Task: estimate the PBEsol result for a neutral oxygen vacancy defect (site 4 of 4) in BaPbTi2O6 (Amm2, No. 38) (30-atom cell, from the pure elements).
Answer: formation enthalpy 5.03 eV